Calculated properties

| Formula | System | Theory | Remark | Bader charge of the reacting La atom at the transition state [e] | Bader charge of the reacting O atom at the transition state [e] | Bader charge of the reacting H atom at the transition state [e] |
|---|---|---|---|---|---|---|
| hydroxylated hexagonal La2O3(0001) surface with 10.0 OH/nm² | reaction O-La(C5H5)2* + H2O → O-La(C5H5)(OH)* + CpH (co-reactant's ligand exchange; following O-H* + LaCp3 → O-La(C5H5)2* + CpH; the grafted La is bonded to one O and two OH of the surface), 1.20 nm² cell | r²SCAN+rVV10 | the reference surface relaxed to a lower form; the surface rearranged as it relaxed | 2.06 | -1.24 | 0.40 |